Calculated properties

NiRhAs (P4/nmm) was studied in derived from the RPA on a second structure type (on r2SCAN's orbitals), where its abs(ΔE$_{RPA}$) relative to the half-Heusler phase equals 122 meV per atom.